Computed values

Within DFT-PBEsol, the band of the twist of SiH2 bonded to C and Ge (mixed with the rock of CH3 bonded to Si; one mode per cell) at the reacting site after the step SiH3CH3(g) → SiH2CH3* + H* (at the two atoms of one dimer (bare Si and bare Ge)) on clean Si(001)-2×1 (2.4 nm² cell) (remark: the product may have lower forms) is found to have a harmonic vibrational frequency of 572 1/cm.

The band of the scissor of CH2 bonded to C and Si (one mode per cell) at the reacting site after the step O-H* + Si(nPr)(OMe)3 → O-Si(nPr)(OMe)2* + MeOH on a-SiO2 with 4.1 surface OH sites per nm² (1.5 nm² cell) was studied in rev-vdW-DF2 (remark: such values missed their lab check in r2SCAN+rVV10; one small patch, and a learned potential made the glass; the product may have lower forms), where its harmonic vibrational frequency equals 1389 1/cm.